formula & symmetry & functional & real part of the refractive index at 589 nm with the electric field perpendicular to c & refractive index along the c axis at 589 nm \\
\hline
tetragonal LaYO$_{2}$Te & #107 & r²SCAN shifted to the HSE06 gap & 2.77 & 2.49 \\